Computed values

LDA (VWN) predicts that RuCu3Al4 [Cmmm] has a DOS near EF (about ±0.2 eV) of 0.332 states/eV per atom.